fluorinated α-Al2O3(0001), with 15.3 F per nm², ligand transfer F* + BCl3 → Cl* + BFCl2, which hands Cl to a top Al atom (originally bonded to 3 O and 3 F; already with 1 Cl in place of as many F), 1.37 nm² cell / r²SCAN+rVV10 / change in zero-point energy from the adsorbed state to the transition state -0.04 eV / difference in zero-point vibrational energy between the transition state and the separated reactants -0.04 eV / zero-point energy change upon adsorption prior to reaction 0 eV
amorphous SiO₂ with a surface OH concentration of 4.1 × 10¹⁴ cm⁻², etch step (*O)Si(OH)3 + HCOOH(g) → *OH + Si(OCHO)(OH)3(g) (HCOOH breaking the last Si-O back bond; once the site has reacted with 2 H2O), at the silicon atom originally bound to oxygen at 1.61, 1.61, 1.63 and 1.65 Å, with the 1.63 Å bond being cleaved, 1.45 nm² slab model / r²SCAN+rVV10 (remark: one patch of a glass that a learned potential made; one site of one small amorphous model; the surface is metastable, as it has a lower form) / vibrational zero-point correction to ΔE‡ with respect to the pre-reaction adsorption complex -0.05 eV / transition-state ZPVE relative to that of the separated reactants 0.02 eV / zero-point energy term in the adsorption energy of the pre-reaction complex 0.07 eV / vibrational zero-point energy of the separated products relative to that of the separated reactants -0.04 eV
Si(100)-(2×1), with one Cl on each dimer atom, etch step (*Si)2(*SiCl)Si• + SF4(g) → (*Si)2(*SiCl)SiF + SF3(g) (the dangling bond taking F from SF4), 1.18 nm² cell / r²SCAN+rVV10 / change in zero-point energy from the adsorbed state to the transition state -0.02 eV / difference in zero-point vibrational energy between the transition state and the separated reactants -0.01 eV / zero-point energy change upon adsorption prior to reaction 0.01 eV / difference in zero-point vibrational energy between the separated products and the separated reactants -0.04 eV
H-terminated Ge(100)-(2×1) (one H per dimer atom), etch step (*Ge)2(*GeH)GeH + NH3(g) → (*Ge)(*GeH)GeH(NH2) + *GeH (NH3 breaking the Ge-Ge back bond), simulation box with 1.28 nm² in-plane area / r²SCAN+rVV10 / vibrational zero-point correction to ΔE‡ with respect to the pre-reaction adsorption complex -0.12 eV / transition-state ZPVE relative to that of the separated reactants -0.08 eV / zero-point energy term in the adsorption energy of the pre-reaction complex 0.04 eV / change in zero-point energy from the separated reactants to the product -0.03 eV
glassy HfF₄, ligand transfer F* + SiCl4 → Cl* + SiFCl3, which hands Cl to a top Hf atom (originally bonded to 6 F), periodic surface cell, 1.39 nm² in area / r²SCAN+rVV10 (remark: one site of one small amorphous model) / change in zero-point energy from the adsorbed state to the transition state 0.01 eV / difference in zero-point vibrational energy between the transition state and the separated reactants 0.03 eV / zero-point energy change upon adsorption prior to reaction 0.01 eV / difference in zero-point vibrational energy between the separated products and the separated reactants 0.01 eV
clean Ge(001) 2×1, reaction AsH3(g) → AsH2* + H* (dissociative adsorption; AsH2 goes to the Ge atom and H to the Sn atom) at neighbouring atoms of two dimers in one row (bare Ge and bare Sn), slab model with a 2.56 nm² lateral cell / r²SCAN+rVV10 (remark: the adsorbed state is at another site) / ΔE_ZPE of the intrinsic activation barrier (adsorbed state → TS) -0.10 eV / ZPE shift of the initial-state adsorption energy (before reaction) 0.06 eV
hydrogen-covered Si(001)-(2×1) surface, apart from the reaction site, with one germanium atom directly underneath that site, reaction SiH2Cl2(g) → SiH2Cl* + Cl* (dissociative adsorption) at the two atoms of one dimer (bare Si and bare Si), slab model with a 2.36 nm² lateral cell / r²SCAN+rVV10 / ΔE_ZPE of the intrinsic activation barrier (adsorbed state → TS) -0.01 eV / change in the transition-state energy on including ZPE, versus separated reactants 0.00 eV / ZPE shift of the initial-state adsorption energy (before reaction) 0.01 eV / zero-point vibrational energy (ZPVE) correction to the reaction energy of the product relative to the separated reactants 0.02 eV
InF3(01-12), ligand transfer F* + SiCl4 → Cl* + SiFCl3, which hands Cl to a top In atom (originally bonded to 6 F), 1.17 nm² cell / r²SCAN+rVV10 / change in zero-point energy from the adsorbed state to the transition state -0.01 eV / difference in zero-point vibrational energy between the transition state and the separated reactants 0.01 eV / zero-point energy change upon adsorption prior to reaction 0.02 eV / difference in zero-point vibrational energy between the separated products and the separated reactants 0.01 eV
GaN(000-1) surface with hydrogen adatoms, reaction H* + H* → H2(g) (recombinative desorption) at two neighbouring top atoms (N-H and N-H), H on 3 of every 4 surface atoms, 1.05 nm² slab cell / r²SCAN+rVV10 (remark: an unconfirmed saddle) / ZPE correction to E_a -0.36 eV
β-Si3N4(0001) with 6.0 NH2 and 6.0 NH per nm², reaction N-H* + SiMe3Cl → N-SiMe2Cl* + CH4 (first ligand exchange), 1.50 nm² cell / r²SCAN+rVV10 / ΔE_ZPE of the intrinsic activation barrier (adsorbed state → TS) -0.08 eV / change in the transition-state energy on including ZPE, versus separated reactants -0.05 eV / ZPE shift of the initial-state adsorption energy (before reaction) 0.03 eV / zero-point vibrational contribution to the energy of reaction, from isolated reactants to isolated products -0.03 eV
unpassivated Mo(110) surface, reaction F* + BF2* → BF3 (ligand's removal by a reducing agent's fragment; following BF3 → BF2* + F*; the grafted B is bonded to two Mo of the surface), slab model with a 1.12 nm² lateral cell / r²SCAN+rVV10 / ZPE correction to E_a 0.00 eV / ZPE correction to the reaction energy, with separated products as the final state 0.06 eV
adsorbate-free TiN(100), reaction BH3 → BH2* + H* (dissociative adsorption), slab model with a 1.16 nm² lateral cell / r²SCAN+rVV10 / ΔE_ZPE of the intrinsic activation barrier (adsorbed state → TS) -0.17 eV / change in the transition-state energy on including ZPE, versus separated reactants -0.01 eV / ZPE shift of the initial-state adsorption energy (before reaction) 0.16 eV / zero-point vibrational energy (ZPVE) correction to the reaction energy of the product relative to the separated reactants 0.02 eV